| compound | space group | theory | electron effective mass [m_0] |
|---|---|---|---|
| NaLi2KI4 | I-42m | GGA-PBEsol | 0.36 |
| BaCd2Pb3S6 | C2/m, #12 | GGA-PBEsol | 0.23 |
| CaInAlTe4 | P4/nbm | GGA-PBEsol | 0.18 |
| MgTlBi | F-43m | GGA-PBEsol | 0.16 |
| TlInSeCl6 | I-4 | r²SCAN | 0.56 |
| CaSrSi | F-43m | GGA-PBEsol | 0.46 |
| MgGeN2 | R-3m | AM05 | 0.40 |
| KN3 | P4/mmm, #123 | LDA | 0.66 |
| CdGa4Sb4Se | R3m, #160 | r²SCAN | 0.03 |
| LiRbHgTe | F-43m, #216 | r²SCAN | 0.36 |
| ordered Mg0.8Zn0.2S | I-4m2, #119 | r²SCAN | 0.27 |
| Sr2ZnO3 | Immm, #71 | LDA | 0.58 |